Simulation summary

PET-MAD-S 1.6 (machine-learned potential) gives the (0 1 0) surface of Hf1 N1 Zr1 (space group Cmmm, no. 65) (thickness t = 7.7 Å) an E$_{surf}$ of 2.35 J/m^2. DFT-PBEsol predicts that La1 Pd2 Sb2 (space group P4/nmm, no. 129) has an atomic volume of 22.4 A^3/atom. DFT-PBEsol predicts that the (1 1 1) surface of fluorite-type titanium hydride (thickness t = 12.8 Å) (remark: doubtful: it includes the strain energy of another functional's geometry) has an E$_{surf}$ of 1.59 J/m^2. DFT-PBEsol predicts that the (1 0 1) surface of beta-BaZn$_2$P$_2$ (thickness t = 3.8 Å) has an E$_{surf}$ of 0.71 J/m^2. DFT (LDA) gives SeS$_2$ (selenium disulfide) (space group C2, no. 5) a hole conductivity effective mass (directional harmonic mean) of 0.291 m₀ and a ΔE$_{mix}$ vs. P3221 Se and P3221 S of 25.34 meV per atom. DFT-PBEsol gives the (111) surface of fluorite-type CoSi2 (space group Fm-3m) (15.3 Å film) a nearest-neighbor distance averaged over all atoms of 2.288 Å, an extent of the slab's atomic coordinates along the surface normal of 13.60 Å and a minimum nearest-neighbour distance of 2.267 Å. r²SCAN+D3(BJ)-ATM predicts that Mg3 O8 Sn2 Zn1 (space group R$\bar{3}$m, no. 166) has a G$_{VRH}$ of 67.58 GPa, a Young's modulus (Voigt–Reuss–Hill average) of 178.4 GPa, a maximum phonon frequency at Γ (simulation cell) of 726.2 1/cm, a Zn$_2$SnO$_4$–Mg$_2$SnO$_4$ mixing energy (Fd$\bar{3}$m endmembers as reference) of -0.743 meV per atom, a Poisson's ratio (Hill) of 0.320 and a polycrystalline longitudinal sound velocity of 6.928 km/s. DFT-PBEsol gives a neutral vacant germanium site in Ge1 S1 Se1 Sn1 (space group R3m, no. 160) (28-site supercell) an average displacement of first-nearest-neighbor atoms away from the defect site of 0.121 Å and a largest displacement magnitude among host-lattice atoms of 0.201 Å. EAM (force field) gives the (1 0 0) surface of Al2 Cu1 Ti1 (space group Imm2, no. 44) (thickness t = 8.2 Å) an E$_{surf}$ of 1.36 J/m^2. DFT-PBE gives Bi2 Ni1 (space group C2/m, no. 12) a mean density of states in a window of roughly ±0.2 eV centred on E$_F$ of 0.482 states/eV per atom, a G$_{VRH}$ of 19.51 GPa, a Young's modulus (Voigt–Reuss–Hill average) of 51.36 GPa, a Poisson's ratio (Hill) of 0.316, a polycrystalline longitudinal sound velocity of 2.585 km/s and a transverse acoustic velocity v$_T$ in polycrystalline form of 1.341 km/s. DFT (LDA) gives a nanosheet of BN (boron nitride) an electron affinity of 1.49 eV. HSE06@PBE predicts that the (1 0 0) surface of AlPO$_4$ (aluminum phosphate) (space group I$\bar{4}$, no. 82) (thickness t = 5.1 Å) has an electron affinity of 2.20 eV. PBEsol0 gives Cd1 Mn3 Se4 (space group P3m1, no. 156) (with +2.4% equibiaxial strain applied parallel to (0001)) a calculated largest spacing between adjacent energy levels near the Fermi level of 2.165 eV, a calculated HOMO-LUMO energy gap ΔE$_{HL}$ of 2.165 eV and a largest atomic spin magnetic moment of 4.543 Bohr magnetons. PBE+D3(BJ) predicts that the (1 0 0) surface of alpha-magnesium hydride (thickness t = 13.5 Å) has an electron affinity of 2.68 eV. PET-OMAD-S+D3(BJ) (machine-learned potential) predicts that Bi2 In1 Sb3 Te9 (space group Cm, no. 8) has a formation energy from the elements of -0.18 eV per atom. DFT-PBE gives a neutral vacant silicon site (site 3 of 4) in Hf1 Si4 Ti1 (space group Amm2, no. 38) (30-site supercell) an average displacement of first-nearest-neighbor atoms away from the defect site of -0.015 Å and a largest displacement magnitude among host-lattice atoms of 0.103 Å. vdW-DF-cx predicts that the (0001) surface of β-Si3N4 (space group P63/m) (7.3 Å film) has an electron affinity of 3.94 eV. Measurements on Si3N4 (amorphous) find an electron affinity of 2.1 eV. DFT-PBEsol gives the (1 0 0) surface of Bi1 Cu1 S2 (space group Pnma, no. 62) (thickness t = 9.2 Å) an E$_{surf}$ of 0.40 J/m^2. DFT-PBE gives Bi2 In2 Ni3 (space group C2/m, no. 12) a mean density of states in a window of roughly ±0.2 eV centred on E$_F$ of 0.543 states/eV per atom. HSE06@PBE predicts that the (110) surface of diamond cubic Si (space group Fd-3m) (3.8 Å film, hydrogen-capped) has an electron affinity of 2.65 eV. MACE-MPA-0 (machine-learned potential) predicts that boron incorporated on the carbon sublattice (site 2 of 2) in C1 Ge3 Si4 (space group Pm, no. 6) (1 of 4 replaced) has a substitutional energy of -0.76 eV. DFT-PBE gives the (010) surface of Ag2Se (space group Cmcm) (15.5 Å film) an IP of 5.13 eV. DFT-PBEsol predicts that the (11$\bar{2}$0) surface of delta-tungsten mononitride (space group P$\bar{6}$m2, no. 187) (thickness t = 7.1 Å) has a WF of 4.60 eV. Measurements on WN (phase not stated) find a work function of 5 eV. PET-OMat-S (machine-learned potential) predicts that GaAl4As5 (space group Cm) has an atomic volume of 23.6 A^3/atom. DFT-PBEsol gives L10-ordered MnGa a lattice constant a of 2.687 Å, a c lattice constant of 3.579 Å, a crystallographic density D$_x$ of 8.011 g cm⁻³, a nearest-neighbor distance averaged over all atoms of 2.610 Å and a minimum nearest-neighbour distance of 2.610 Å. PET-OMat-S (machine-learned potential) gives Ag3Cr3Se2STe3 (space group Cm) a formation energy from the elements of -0.25 eV per atom. DFT-PBE gives Al4 N1 P3 (space group P$\bar{4}$3m, no. 215) (remark: doubtful) a CBM effective mass of 0.22 m₀. DFT-PBEsol gives ReAg2Cl6 (space group R-3) (remark: not the ground state) a largest atomic spin magnetic moment of 2.461 Bohr magnetons. PBE+D3(BJ) gives gallium incorporated on the tantalum sublattice in S2 Se2 Ta1 W1 (space group P$\bar{6}$m2, no. 187) (1 of 4 replaced) a lattice constant a of 3.305 Å, a c lattice constant of 12.31 Å, an average distance from the dopant site to its 6 nearest neighbors of 2.498 Å and a per-atom volume change ΔV/V$_0$ of 0.711 %. revPBE gives the (11$\bar{2}$0) surface of Ge3 Si1 (space group P3m1, no. 156) (H-terminated 10.0 Å slab) an IP of 4.48 eV. DFT-PBE predicts that the (1 0 0) surface of Si2 Ti1 Zr1 (space group Pmn2$_1$, no. 31) (thickness t = 7.5 Å) has an E$_{surf}$ of 1.83 J/m^2. PET-OMat-S (machine-learned potential) gives the (010) surface of TaNSe (space group P21/c) (8.6 Å film) an E$_{surf}$ of 0.51 J/m^2.